amorphous Hf51Sr34La15 oxide was studied in r2SCAN with HSE06's shift (remark: a learned potential made the glass), where its calculated band gap energy by the Tauc method equals 5.48 eV and its n at 633 nm equals 1.947.
amorphous Al93Hf7 oxide was studied in r2SCAN with HSE06's shift (remark: a learned potential made the glass), where its calculated band gap energy by the Tauc method equals 5.89 eV and its n at 633 nm equals 1.719.
Within r2SCAN with HSE06's shift, a-La20.8Ti9.9Hf4Ta1.8O63.5 (remark: a learned potential made the glass) is found to have a calculated band gap energy by the Tauc method of 4.63 eV and a n at 633 nm of 2.113.
Within r2SCAN with HSE06's shift, amorphous germanium-arsenic-selenium (10 at.% Ge, 24 at.% As and 66 at.% Se) (remark: a learned potential made the glass; this method failed a lab check: Tauc gap, between like materials) is found to have a calculated band gap energy by the Tauc method of 1.66 eV.
Within r2SCAN with HSE06's shift, a-Ta11Te20.5O68.5 (remark: a learned potential made the glass) is found to have a calculated band gap energy by the Tauc method of 3.58 eV and a n at 633 nm of 2.140.
Within r2SCAN with HSE06's shift, a-Ta14Ti8.7Ge5.6Si2.8O69 (remark: a learned potential made the glass) is found to have a calculated band gap energy by the Tauc method of 4.49 eV and a n at 633 nm of 2.045.
Within r2SCAN with HSE06's shift, amorphous Sb12Ge7Se81 (remark: a learned potential made the glass; this method failed a lab check: Tauc gap, between like materials) is found to have a calculated band gap energy by the Tauc method of 1.52 eV.
Within r2SCAN with HSE06's shift, a-Hf22Si8.2Al7.1O46.4N16.3 (remark: a learned potential made the glass) is found to have a calculated band gap energy by the Tauc method of 4.05 eV and a n at 633 nm of 2.098.
a-La22.6Ti14.5O62.9 was studied in r2SCAN with HSE06's shift (remark: a learned potential made the glass), where its calculated band gap energy by the Tauc method equals 4.57 eV and its n at 633 nm equals 2.142.
amorphous germanium-antimony-tellurium (23 at.% Ge, 42 at.% Sb and 35 at.% Te) was studied in r2SCAN with HSE06's shift (remark: a learned potential made the glass; this method failed a lab check: Tauc gap, between like materials), where its calculated band gap energy by the Tauc method equals 0.414 eV.
a-Ta15.4Zr10.5Hf4.9O69.2 was studied in r2SCAN with HSE06's shift (remark: a learned potential made the glass), where its calculated band gap energy by the Tauc method equals 4.74 eV and its n at 633 nm equals 2.125.
a-Si35.5Al3.1O33.2N28.3 was studied in r2SCAN with HSE06's shift (remark: a learned potential made the glass), where its calculated band gap energy by the Tauc method equals 5.34 eV and its n at 633 nm equals 1.758.